Calculated properties

Pb5Se4Te (No. 160); BEEF-vdW; calculated band gap 1.1 eV
Ti7Te (No. 225); PBEsol+SOC; calculated band gap 0.0 eV
BaMg5Ga2 (No. 71); WC; calculated band gap 0.0 eV
Mn2Fe3Co2Pt (No. 12); PBEsol+DMFT; calculated band gap 0.0 eV
NaBiAg2Cl6 (No. 146), at 6 GPa; DD-RSH-CAM; calculated band gap 5.2 eV
Ti3Se2Te4 (P-3m1), on the lattice of Zr3Se2Te4; HSEsol+SOC; calculated band gap 0.0 eV
Cd2NiC10N4O8H14Cl4 (No. 2); GGA-PBEsol (remark: doubtful: two programs disagree under PBEsol); calculated band gap 1.2 eV
Mn2SSe (No. 141); PBEsol+SOC (remark: not the ground state); calculated band gap 0.0 eV
URh2Si2 (No. 139), +3.6% (110) biaxial strain; r²SCAN; calculated band gap 0.0 eV
TaNiCo4 (No. 216), in the unit cell of TaIrCo4; mBEEF; calculated band gap 0.0 eV
Ca5Cd4Al (No. 123); HSE; calculated band gap 0.0 eV
Nb2MnSe4 (No. 12), collinear AFM, moments changing sign from one (110) plane to the next; HSE; calculated band gap 0.0 eV
ytterbium diiodide (No. 58), under +3.6% shear between [001] and [100]; GGA-PBEsol (remark: doubtful: two programs disagree under PBEsol; 4f levels left out); calculated band gap 3.4 eV
InAl3P2As2 (Cmm2), on the lattice of GaAl3P2As2; GGA-PBEsol; calculated band gap 1.2 eV
Ni2AuSn (No. 216), in the unit cell of Ni2CuSn; GGA-PBEsol; calculated band gap 0.0 eV
SrZrN2 (No. 166); HSE; calculated band gap 1.2 eV